At the PBEsol level, a neutral In-site vacancy (site 3 of 8) in In8P3As5 (R3m, #160) (calculated in a cell of 48 atoms) (remark: doubtful) shows a cell spin magnetic moment of 0.995 Bohr magnetons.